Simulation summary

Q: What does r2SCAN+SOC give for the (110) cubic RuPtZnAl surface (space group F-43m) (4.2 Å film)?
A: The theoretical VBM–CBM gap is 0.0 eV.

Task: estimate the DFT-HSE06 result for a gold-for-ruthenium substitution in orthorhombic RuNi₃Al₄ (space group Cmmm) (1 in 4).
Answer: ΔE_sub 1.7 eV

Task: estimate the DFT-PBEsol result for LaAuGa2 (space group R-3m).
Answer: N(E) within ~0.4 eV of EF 0.471 states/eV per atom

Task: estimate the DFT-HSE06 result for a neutral B interstitial in GaAlBN3 (space group Cmc21) (24-atom cell).
Answer: theoretical energy gap between occupied and unoccupied states 1.738 eV, net magnetic moment of the simulation cell (spin only) 1 μB and maximum spin magnetic moment on a single atom 0.252 μB